## RbAcCuO3 (space group C2/m)
r2SCAN+U results
Ac 5f orbital occupancy per atom: 0.5
VBM-referenced center of mass of the occupied Ac 5f partial DOS: -2.07 eV
O 2p orbital occupancy per atom: 4.9
VBM-referenced center of mass of the occupied O 2p partial DOS: -1.99 eV

## Remeika phase Ca3Ir4Sn13
DFT-r2SCAN results
DOS at the Fermi level (SOC included): 0.49 per eV per atom

## KAgCrCl6 (space group C2)
r2SCAN+U+rVV10 results
electron effective mass me* along the b direction: 6.1 m0

## Cu3SbS4 (space group P-43m)
DFT-r2SCAN results
nearest-neighbour Cu–S distance: 2.29 Å
nearest-neighbour Sb–S distance: 2.45 Å

## ordered Mg0.75Zn0.25Ga3 (space group P4/mmm)
DFT-r2SCAN results
Zn 3d projected DOS at the Fermi level (states/eV per Zn atom): 0.010
Ga 4s projected DOS at the Fermi level (states/eV per Ga atom): 0.10
Ga 4p projected DOS at the Fermi level (states/eV per Ga atom): 0.26

## Pb4Bi2S7 (space group R-3m)
r2SCAN shifted to the HSE06 gap + spin-orbit coupling results
calculated E_onset − Eg: 0.00 eV
direct-transition absorption onset at α = 10 × 10⁴ cm⁻¹: 1.50 eV
direct-transition absorption coefficient α(589 nm): 34 per μm
theoretical maximum power conversion efficiency of a 0.5 μm thick solar cell from direct absorption: 15.9 %

## La2Ni4AgP3 (space group P-4m2)
DFT-r2SCAN results
La 5d orbital occupancy per atom: 2.4
DOS-weighted average of E − EF over occupied La 5d states: -3.14 eV
La 4f orbital occupancy per atom: 0.2
DOS-weighted average of E − EF over occupied La 4f states: -2.11 eV
Ni 3d orbital occupancy per atom: 8.9
DOS-weighted average of E − EF over occupied Ni 3d states: -1.91 eV

## K2MnVF6 (space group Fm-3m)
r2SCAN+U results
conduction-band effective mass: 0.54 m0